Calculated properties

MACE-MPA-0+D3(BJ) (machine-learned potential) gives CaZrTi2O7 (C2) a bulk modulus B0 of 119 GPa.

vdW-DF2 predicts that CaRhCoSnSi (Imm2) has a density of electronic states g(E) within roughly 0.2 eV on either side of the Fermi level of 0.445 states/eV per atom.

GGA-PBEsol predicts that LiNiC₂O₆ (R3̄) has a density of electronic states g(E) within roughly 0.2 eV on either side of the Fermi level of 0.479 states/eV per atom and a spin polarization ratio near the Fermi energy of 100 %.

PET-OMat-S (machine-learned potential) predicts that cesium chromium selenide (CsCrSe₂) (R3̄m) has a second-order elastic constant C44 of 22.48 GPa, an isotropic Poisson ratio (VRH) of 0.254, a longitudinal sound velocity vl (polycrystalline) of 3.662 km s⁻¹, an aggregate shear-wave velocity VS of 2.103 km s⁻¹ and a Debye temperature derived from elastic moduli of 232.2 K.